PbCd2SeTe2 in Cm, +1.5% uniaxial strain along [010], other dimensions held by r2SCAN meta-GGA => average nearest-neighbor distance ⟨d<sub>NN</sub>⟩ 2.796 Å, shortest bond length from Te to its first coordination sphere 2.856 Å, distance from Te to its farthest first-shell neighbor 3.112 Å
hexagonal MoVSe<sub>4</sub> in #187, using the MoVS<sub>4</sub> cell parameters by HSE06 hybrid DFT => magnetization M 0.17 μB/atom
monoclinic Sn<sub>2</sub>GeSiO<sub>8</sub> in #12 by DFT-LDA => electron effective mass 0.24 m_e
tetragonal BAl<sub>4</sub>N<sub>2</sub>As<sub>3</sub> in #119 by HSE06 hybrid DFT => calculated band gap 0.00 eV